| Formula | Space group | Case | Theory | Hole power factor ratio, most favourable axis to randomly oriented grains |
|---|---|---|---|---|
| hexagonal Li3P | P63/mmc | temperature: 600, doping: 20 | r²SCAN | 1.35 |
| potassium gold telluride (KAuTe) | Pmma, orthorhombic | temperature: 600, doping: 20 | r²SCAN | 2.31 |